Calculated properties

bare bixbyite In2O3(111), recoil ejection of O from the surface, kick along the outward normal to the O atom, which has 3 O-In bonds to the surface and is outermost, 1.78 nm² cell at 0 K; r2SCAN molecular dynamics (remark: not checked against measurements); outward kinetic energy of the emitted oxygen atom far from the surface, estimated for a recoil of 6.627 eV: 0.25 eV; outward kinetic energy of the emitted oxygen atom far from the surface, estimated for a recoil of 8.651 eV: 2.39 eV